Calculated properties

| Crystal | Symmetry | System | Method | Electronic DOS in a window of about ±0.4 eV centered on the Fermi energy [states/eV per atom] |
|---|---|---|---|---|
| Nb2Rh3Ni3 | Pmmm | neutral Ni-on-Rh antisite (site 1 of 3), 32-atom cell | r2SCAN | 0.541 |
| La2NbIr4Ge3 | P-4m2 | neutral La vacancy, 30-atom cell | PBEsol | 0.620 |
| CaTiNbIr2 | I-4m2 | substitutional Hf impurity at the Ca site, site fraction 1/5 | OFR2 | 0.656 |
| Sr2Zn3SnGe4 | P-4m2 | neutral Zn-on-Ge antisite defect (site 1 of 3), 30-atom simulation cell | LDA | 0.303 |
| ThIrSi3 | I4mm | (001) biaxial strain ε∥ = -2%, ordered-cell indexing | r2SCAN | 0.351 |
| In2Ga6N7Sb | Pm | substitutional O impurity at the N site (site 5 of 7), site fraction 1/14 | PBEsol | 0.099 |
| Ag5ZnIn | P4/mmm | substitutional Si impurity at the In site, site fraction 1/4 | r2SCAN+rVV10 | 0.316 |
| AgAu5Zn3Ga6 | P-62m | near configuration | r2SCAN+SOC | 0.340 |